Computed values

monoclinic BaAu<sub>2</sub>(SO<sub>4</sub>)<sub>4</sub> in C2/m, (10-1) face, 2 O termination above 2 O and S<sub>2</sub>O<sub>2</sub>
functional: r2SCAN
outward relaxation of surface O atoms relative to the slab center: 0.13 Å

perovskite YGaO3 in Pnma, Ga on Y's site
functional: r²SCAN with HSE06 band edges
remark: further charges may be stable
zero-phonon line for hole capture in charge state -2: 4.68 eV
d<sub>FC</sub> (hole capture, initial charge state -2): 1.39 eV
average phonon energy for hole capture in charge state -2: 50 meV
HR factor S, lower limit (h⁺ capture, charge state -2): 27.6
classical barrier ΔE<sub>b</sub> for non-radiative hole capture in the -2 charge state: 1.95 eV
vertical emission energy for radiative hole capture by the -2 state: 3.29 eV

9R-BaMnO<sub>3</sub>, (01-12) face, half a layer of O termination above Ba, from the bulk band edges
functional: r²SCAN+U
E<sub>vac</sub> − E<sub>VBM</sub>: 4.99 eV

monoclinic hafnium zirconium oxide HfZrO<sub>4</sub> in P2<sub>1</sub>, O<sub>i</sub> center
functional: r²SCAN with HSE06 band edges
E(+2/+1) - E<sub>VBM</sub>: 0.78 eV
E<sub>CBM</sub> - E(+2/+1): 4.92 eV
E(+1/0) - E<sub>VBM</sub>: 0.80 eV
E<sub>CBM</sub> - E(+1/0): 4.90 eV
E(0/-2) - E<sub>VBM</sub>: 2.20 eV
E<sub>CBM</sub> - E(0/-2): 3.51 eV

rock-salt SrO in Fm-3m, Ba<sub>Sr</sub> center
functional: r²SCAN with HSE06 band edges
zero-phonon energy for electron capture at a centre of charge +1: 4.24 eV
relaxation energy for electron capture in charge state +1: 0.65 eV
avg. phonon energy (e⁻ capture at q = +1): 39 meV
Huang–Rhys factor (lower bound) for electron capture in the +1 charge state: 16.6
classical electron capture barrier for charge state +1: 4.96 eV
emission peak energy for radiative electron capture in charge state +1: 3.59 eV

triclinic copper niobium oxide Cu<sub>3</sub>Nb<sub>2</sub>O<sub>8</sub> in P-1, V<sub>O</sub> (q = 0) center, O-rich chemical potentials, position 2i, (x, y, z) = (0.36, 0.74, 0.37)
functional: r2SCAN
defect formation energy: 2.75 eV

ilmenite-type CuVO<sub>3</sub> in R-3, H<sub>i</sub> center, in the growth limit that most favours this defect
functional: r²SCAN with HSE06 band edges
defect formation energy at the valence band maximum (q = +1): 0.09 eV
defect formation energy at the valence band maximum (q = 0): 1.04 eV
defect formation energy at the valence band maximum (q = -1): 2.49 eV

cubic PtSbSe in P2<sub>1</sub>3, (110) face, Se termination above Pt<sub>2</sub>SbSe
functional: r2SCAN
work function: 5.11 eV